Simulation summary

Q: What does SOGGA give for monoclinic Al11InSb12 [Cm] (remark: doubtful: it includes the strain energy of another functional's geometry)?
A: The InSb–AlSb mixing energy (Cmcm endmembers as reference) is 9.077 meV/atom.